DFT results

As2Se3 (arsenic selenide), two-dimensional structure
functional: DFT (PBE)
calculated largest energy gap near the Fermi level: 1.534 eV
calculated occupied-unoccupied gap: 1.534 eV